Formula	Symmetry	System	Theory	Remark	Configurational energy relative to the ordered Pm structure containing 44% unlike pairs [meV per atom]
Ge4SSe2Te	Pm, #6	ordering with Pm symmetry, 67% of pairs unlike	MACE-MPA-0 (machine-learned potential)	doubtful: it includes the strain energy of another functional's geometry	2.621